First-principles data

calcium tungsten oxide (CaWO4) (space group P2/c), neutral O monovacancy (4-fold site), 24-atom cell
functional: DFT-HSE06
average outward movement of the atoms coordinating the defect site: -0.032 angstrom
largest displacement of a host atom: 0.210 angstrom

intermetallic Fe10GaAl5 (space group C2), neutral antisite Fe on the Al sublattice (next to 10 Fe), 32-atom cell
functional: DFT-r2SCAN
remark: doubtful: the cells may differ in a second way, such as a distortion that only some of them made, so their differences needn't come from the stated change
average outward movement of the atoms coordinating the defect site: -0.031 angstrom
largest displacement of a host atom: 0.282 angstrom

intermetallic Ca2CoSn8 (space group P4/mmm), neutral antisite Sn on the Ca sublattice, 33-atom cell
functional: DFT-r2SCAN
average outward movement of the atoms coordinating the defect site: 0.012 angstrom
largest displacement of a host atom: 0.228 angstrom

lanthanum silver aluminum germanide (La3AgAl3Ge2) (space group P31m), neutral antisite Ge on the Al sublattice, 27-atom cell
functional: DFT-r2SCAN
average outward movement of the atoms coordinating the defect site: 0.187 angstrom
largest displacement of a host atom: 0.308 angstrom

MgGeNb2O8 (space group Cm), neutral O monovacancy (site 6 of 8), 36-atom cell
functional: DFT-PBEsol
average outward movement of the atoms coordinating the defect site: -0.010 angstrom
largest displacement of a host atom: 0.344 angstrom

As8Te3 (space group C2/m), neutral As vacancy (site 4 of 4), 33-atom cell
functional: r²SCAN+D3(BJ)
average outward movement of the atoms coordinating the defect site: 0.081 angstrom
largest displacement of a host atom: 0.357 angstrom

intermetallic Y3ScIn4 (space group P4/mmm), neutral Y monovacancy (14-fold site), 32-atom cell
functional: DFT-r2SCAN
remark: doubtful: the result may have an error that comes from the set-up or the analysis
average outward movement of the atoms coordinating the defect site: -0.103 angstrom

intermetallic WIr2Rh (space group Amm2), neutral antisite W on the Rh sublattice, 32-atom cell
functional: DFT-r2SCAN
average outward movement of the atoms coordinating the defect site: 0.001 angstrom
largest displacement of a host atom: 0.015 angstrom

intermetallic Ni2AgCuAl6 (space group P3m1), neutral antisite Al on the Ni sublattice (site 1 of 2), 40-atom cell
functional: DFT-r2SCAN
average outward movement of the atoms coordinating the defect site: 0.085 angstrom
largest displacement of a host atom: 0.193 angstrom

intermetallic La2AgAl7 (space group P-4m2), neutral Al monovacancy (site 3 of 5), 40-atom cell
functional: DFT-r2SCAN
average outward movement of the atoms coordinating the defect site: -0.254 angstrom
largest displacement of a host atom: 0.254 angstrom

Bi4As2S3 (space group P-3m1), neutral S vacancy (3-fold site), 36-atom cell
functional: r²SCAN+D3(BJ)
average outward movement of the atoms coordinating the defect site: -0.035 angstrom
largest displacement of a host atom: 0.146 angstrom

intermetallic Ti4MoNi (space group P4/mmm), neutral antisite Mo on the Ti sublattice (next to 4 Mo, 1 Ni and 9 Ti), 24-atom cell
functional: DFT-r2SCAN
average outward movement of the atoms coordinating the defect site: -0.018 angstrom
largest displacement of a host atom: 0.048 angstrom

Y2Pd4GaSn3 (space group P-4m2), neutral Y vacancy, 30-atom cell
functional: DFT-r2SCAN
average outward movement of the atoms coordinating the defect site: 0.002 angstrom
largest displacement of a host atom: 0.109 angstrom

indium aluminum antimonide (In5Al3Sb8) (space group Cm), neutral In monovacancy (site 1 of 5), 48-atom cell
functional: DFT-PBEsol
average outward movement of the atoms coordinating the defect site: -0.503 angstrom
largest displacement of a host atom: 0.571 angstrom

intermetallic Sc3RuPt2 (space group P4/mmm), neutral Pt monovacancy, 24-atom cell
functional: DFT-r2SCAN
average outward movement of the atoms coordinating the defect site: -0.018 angstrom
largest displacement of a host atom: 0.092 angstrom

SrLaAgS2Te (space group Cmcm), neutral antisite S on the Ag sublattice, 36-atom cell
functional: DFT-r2SCAN
average outward movement of the atoms coordinating the defect site: 0.244 angstrom
largest displacement of a host atom: 0.943 angstrom